The reaction AcOH → OAc* + H* (by O-H scission, opening one of the surface's Si-O bonds; AcOH = acetic acid) on methylated amorphous SiO2 (a model of SiOCH), with 2.8 Si-CH3 and 1.4 OH per nm² (1.45 nm² cell) was studied in ωB97M-V//r2SCAN+rVV10 (remark: r2SCAN+rVV10 missed its lab check on barriers; one patch of a glass that a learned potential made; the slab may have a lower form), where its ETS relative to the separated reactants equals 0.75 eV.
The reaction [C4H9N]H* + HfCl4 → [C4H9N]HfCl3* + HCl at a full inhibitor layer of butylamine (bound by BuNH2 → C4H10N* + ½ H2; 6.1 per nm²) on W (110), bare (slab cell with a surface area of 1.48 nm²) was studied in rev-vdW-DF2//r2SCAN+rVV10 (remark: not checked against measurements; from a constrained structure, not a true saddle), where its ETS relative to the separated reactants equals 4.24 eV and its ETS − EIS, with the adsorbed state as initial state (IS) equals 4.54 eV.
Within rev-vdW-DF2//r2SCAN+rVV10, the reaction Ru(tmm)(CO)3 → Ru(tmm)(CO)2* + CO* (Ru(tmm)(CO)3 = tricarbonyl(trimethylenemethane)ruthenium) at a full inhibitor layer of ethanol (bound by EtOH → C2H5O* + ½ H2; 5.7 per nm²), less one molecule per cell, on Ru (0001), bare (slab cell with a surface area of 1.57 nm²) (remark: not checked against measurements; the inhibitors move aside, over an unknown barrier; the top may be a constrained point on the way into the layer) is found to have an ETS relative to the separated reactants of 0.35 eV and an inhibitor-induced shift in transition-state energy (inhibited minus uninhibited surface, each at its best site) of 3.68 eV.
The reaction [C5H7O2]* + Hf(MeCp)2Me(OMe) → Me* + [C5H7O2]Hf(MeCp)2(OMe) (Hf(MeCp)2Me(OMe) = methoxo(methyl)bis(methylcyclopentadienyl)hafnium) at a full inhibitor layer of acetylacetone (enol) (bound by Hacac + NH2* → C5H7O2* + NH3; 3.4 per nm²) on amorphous Si3N4 with 4.3 NH2 and 4.3 NH per nm² (1.16 nm² cell) was studied in HSE06-D3(BJ)//r2SCAN+rVV10 (remark: not checked against measurements; from a constrained structure, not a true saddle; its edge-sharing tetrahedra may be unusually reactive; one patch of a glass that a learned potential made; the slab has a lower form), where its ETS relative to the separated reactants equals 5.29 eV and its ETS − EIS, with the adsorbed state as initial state (IS) equals 6.12 eV.
Within optB88-vdW//r2SCAN+rVV10, the reaction [C5H7O2]* + Ru(tmm)(CO)3 → [C5H7O2]Ru(tmm)(CO)2* + CO (Ru(tmm)(CO)3 = tricarbonyl(trimethylenemethane)ruthenium) at a full inhibitor layer of acetylacetone (enol) (bound by Hacac + OH* → C5H7O2* + H2O; 3.3 per nm²) on amorphous HfO2 with 6.7 OH per nm² (1.19 nm² cell) (remark: not checked against measurements; one patch of a glass that a learned potential made) is found to have an ETS relative to the separated reactants of 1.48 eV, an ETS − EIS, with the adsorbed state as initial state (IS) of 2.20 eV, a reaction energy to the adsorbed products, relative to the separated reactants of 1.08 eV and a reaction energy between isolated reactants and isolated products of 1.16 eV.